Computed values

According to GGA-PBE, orthorhombic GeSi3 [#42] has an energy of formation of 0.11 eV per atom.